Calculated properties

Within r²SCAN, Zn2Pd9Cr (P4/mmm) is found to have a 3d-projected electron count per Cr site in the occupied bands of 4.8, a normalized first moment of the occupied Cr 3d projected density of states about E_F of -1.85 eV, a 4d-projected electron count per Pd site in the occupied bands of 9.4, a normalized first moment of the occupied Pd 4d projected density of states about E_F of -2.68 eV, a 3d-projected electron count per Zn site in the occupied bands of 10 and a normalized first moment of the occupied Zn 3d projected density of states about E_F of -6.98 eV.
Zr2Sr2Sb2OF2 (I4/mmm) was studied in r²SCAN, where its 2p-projected electron count per O site in the occupied bands equals 4.9, its normalized first moment of the occupied O 2p projected density of states about E_F equals -6.11 eV, its 2p-projected electron count per F site in the occupied bands equals 5.8 and its normalized first moment of the occupied F 2p projected density of states about E_F equals -6.68 eV.
Within r²SCAN+rVV10, InNaTe (Cmcm) is found to have a 5s-projected electron count per In site in the occupied bands of 1.2, a centroid of the occupied In 5s PDOS (E_VBM = 0) of -6.12 eV, a 5p-projected electron count per In site in the occupied bands of 1.9, a 5s-projected electron count per Te site in the occupied bands of 1.7, a centroid of the occupied Te 5s PDOS (E_VBM = 0) of -11.67 eV and a 5p-projected electron count per Te site in the occupied bands of 4.8.
Within r²SCAN+rVV10, RbGeCl3 (P21/m) is found to have a 4p-projected electron count per Rb site in the occupied bands of 6.0, a centroid of the occupied Rb 4p PDOS (E_VBM = 0) of -9.16 eV, a 4s-projected electron count per Ge site in the occupied bands of 1.8, a centroid of the occupied Ge 4s PDOS (E_VBM = 0) of -5.29 eV, a 4p-projected electron count per Ge site in the occupied bands of 1.8 and a 3p-projected electron count per Cl site in the occupied bands of 5.5.